Computed values

A neutral W antisite on the Ta site in TaW4 (space group I4/m) (25-atom cell, Ta-rich) was studied in HSE06 hybrid DFT (remark: doubtful: it includes the strain energy of another functional's geometry), where its formation energy equals 0.43 eV.

Within PET-OMat-S (machine-learned potential), a neutral Te-site vacancy in ZrPtSe2Te2 (space group P-3m1) (24-atom cell, from the pure elements) (remark: doubtful: it includes the strain energy of another functional's geometry) is found to have a formation energy of 1.39 eV.

A neutral Ge-site vacancy (site 3 of 3) in Si2CGe (space group Pmm2) (48-atom cell, from the pure elements) was studied in DFT-LDA (remark: doubtful: it includes the strain energy of another functional's geometry), where its formation energy equals 0.65 eV.

A neutral In-site vacancy in InMn2GaO6 (space group R3) (40-atom cell, from the pure elements) was studied in HSE06 hybrid DFT (remark: doubtful: it includes the strain energy of another functional's geometry), where its formation energy equals 5.11 eV.

Within r2SCAN+D3(BJ), a neutral native Hf interstitial in HfWTi2O8 (space group C2) (36-atom cell, from the pure elements) is found to have a formation energy of -0.34 eV.

Within r2SCAN meta-GGA, a neutral native Se interstitial in Hf2Se3 (space group P21/m) (30-atom cell, Se-rich) is found to have a formation energy of 1.92 eV.

Within SevenNet-0 (machine-learned potential), a neutral Sn-on-Se antisite in TiSn3S6Se2 (space group C2) (24-atom cell, from the pure elements) is found to have a formation energy of 0.33 eV.

Within PET-OMat-S (machine-learned potential), a neutral Pd antisite on the Cu site (next to 8 Cu, 2 Pd and 2 Pt) in PtPdCu6 (space group P4/mmm) (32-atom cell, from the pure elements) is found to have a formation energy of 0.08 eV.

Within PET-OMAD-S+D3(BJ) (machine-learned potential), a neutral Cd-site vacancy (site 2 of 4) in Cd4ZnS4Te (space group Cm) (30-atom cell, from the pure elements) is found to have a formation energy of 1.14 eV.

Within PET-OMat-S (machine-learned potential), a neutral Ga-site vacancy in TiPt2Ga (space group Pmmn) (32-atom cell, from the pure elements) is found to have a formation energy of 1.29 eV.

Within DFT (PBEsol), neutral F at an interstitial site in Hg2Zn2Se3Te (space group P-4m2) (32-atom cell, from the pure elements) is found to have a formation energy of -1.74 eV.

A neutral Ir vacancy in Mg2NbIr (space group F-43m) (64-atom cell, from the pure elements) was studied in r2SCAN+rVV10, where its formation energy equals 5.76 eV.

A neutral Te antisite on the Se site (site 2 of 3) in In8Te4Se3S (space group P3m1) (48-atom cell, from the pure elements) was studied in rVV10, where its formation energy equals 0.35 eV.

A neutral Ga-site vacancy (site 3 of 6) in InGa6Sb7 (space group P1) (28-atom cell, from the pure elements) was studied in DFT (PBEsol) (remark: doubtful), where its formation energy equals 1.92 eV.

A neutral Sr antisite on the In site (6-fold site) in SrIn5 (space group F-43m) (24-atom cell, In-rich) was studied in OFR2 (remark: doubtful: it includes the strain energy of another functional's geometry), where its formation energy equals 0.73 eV.

A neutral Ru-site vacancy in RuIr3 (space group C2/m) (32-atom cell, Ir-rich) was studied in r2SCAN meta-GGA, where its formation energy equals 1.65 eV.

Within SCAN+rVV10, a neutral Cu antisite on the Au site (site 3 of 3) in Ca6Au5Cu (space group C2/m) (36-atom cell, from the pure elements) (remark: doubtful: it includes the strain energy of another functional's geometry) is found to have a formation energy of 1.77 eV.

A neutral native Zr interstitial in Zr2Br5Cl (space group Amm2) (32-atom cell, from the pure elements) was studied in r2SCAN+D3(BJ), where its formation energy equals 1.97 eV.

Within GAM, a neutral As antisite on the Ga site (site 2 of 4) in In2Ga4As5Sb (space group Pm) (24-atom cell, from the pure elements) is found to have a formation energy of 1.56 eV.

A neutral Ca vacancy in Ca2ScPt4Si3 (space group C222) (30-atom cell, from the pure elements) was studied in r2SCAN meta-GGA (remark: doubtful: it includes the strain energy of another functional's geometry), where its formation energy equals 3.16 eV.

A neutral Co-site vacancy in Mo2CoNi (space group I4/mmm) (32-atom cell, from the pure elements) was studied in r2SCAN meta-GGA, where its formation energy equals 2.11 eV.

A neutral Al-site vacancy in V2AlN (space group P63/mmc) (32-atom cell, from the pure elements) was studied in r2SCAN meta-GGA, where its formation energy equals 2.64 eV.

Within r2SCAN meta-GGA, a neutral Zn antisite on the Mg site (site 2 of 2) in Mg2Cd2Zn3O7 (space group R3m) (42-atom cell, from the pure elements) is found to have a formation energy of 2.37 eV.

Within r2SCAN meta-GGA, a neutral native Sn interstitial in SnGe4Si7 (space group P3m1) (36-atom cell, from the pure elements) is found to have a formation energy of 3.84 eV.

Within r2SCAN+D3(BJ), a neutral Se interstitial in Hf2SnS4Se2 (space group Cm) (27-atom cell, from the pure elements) is found to have a formation energy of 1.60 eV.

Within DFT (PBEsol), a neutral Ba-site vacancy in BaAgSn (space group P4/nmm) (24-atom cell, from the pure elements) is found to have a formation energy of 2.74 eV.

Within OFR2, a neutral Ga antisite on the Au site in LaAuGa2 (space group R-3m) (32-atom cell, from the pure elements) (remark: doubtful: it includes the strain energy of another functional's geometry) is found to have a formation energy of 0.43 eV.

Within r2SCAN+SOC, a neutral In antisite on the As site in In2Ga2AsSb3 (space group Amm2) (32-atom cell, from the pure elements) (remark: doubtful: it includes the strain energy of another functional's geometry) is found to have a formation energy of 1.39 eV.

A neutral B interstitial in CaMn2NAs (space group Cmcm) (30-atom cell, from the pure elements) was studied in r2SCAN+rVV10 (remark: doubtful: it includes the strain energy of another functional's geometry), where its formation energy equals 2.52 eV.

A neutral Au-site vacancy in TiNi4Au (space group F-43m) (24-atom cell, from the pure elements) was studied in r2SCAN-L (remark: doubtful: it includes the strain energy of another functional's geometry), where its formation energy equals 2.14 eV.

Within r2SCAN meta-GGA, a neutral Sr vacancy in SrPd4Si (space group Pmma) (24-atom cell, from the pure elements) is found to have a formation energy of 3.78 eV.

Neutral B at an interstitial site in Sc3AlO (space group Pm-3m) (40-atom cell, from the pure elements) was studied in PET-OMat-S (machine-learned potential), where its formation energy equals 0.50 eV.